Calculated properties

compound; symmetry; case; theory; remark; principal ¹⁷⁷Hf hyperfine value (smallest in size) [MHz]; principal ¹⁷⁷Hf hyperfine value (middle in size) [MHz]; principal ¹⁷⁷Hf hyperfine value (largest in size) [MHz]
monoclinic HfO2; #14; La-Sn pair (La_Hf–Sn_Hf), charge 0, spin 1/2, about C1 symmetry, nucleus: Hf with 7 O at 2.02 to 2.30 Å, 2.16 Å from the atom with the most spin; DFT-HSE06; the isotropic part lacks core polarization; -6.73; -9.82; -10.3